Calculated properties

[DFT-HSE06] HgCd₂S₃ (100) surface in Cmc2₁, orthorhombic, slab thickness = 18.6 Å: ionization potential = 6.34 eV